DFT results

## rhombohedral Pb2Hf7O16 [#148], +5.4% shear strain between [1-100] and [0001]
r2SCAN results
E_strained − E_unstrained: 11.29 meV/atom
τ: 5.314 GPa

## triclinic C2H7N3O2 [#2], +2.4% biaxial strain in the (010) plane
r2SCAN+D3(BJ) results
E_strained − E_unstrained: 0.720 meV/atom
mean biaxial stress (tension positive): 0.618 GPa

## ZnCdHg4S2Se4 [Cm], +1.5% biaxial strain in the (100) plane
PET-MAD-S 1.6 (machine-learned potential) results
E_strained − E_unstrained: 2.867 meV/atom
mean biaxial stress (tension positive): 1.124 GPa

## trigonal CsGeO6Cl [#149], +1.6% uniaxial strain along [11-20], other dimensions held
PBEsol results
E_strained − E_unstrained: 1.742 meV/atom
uniaxial tensile stress (negative in compression): 2.801 GPa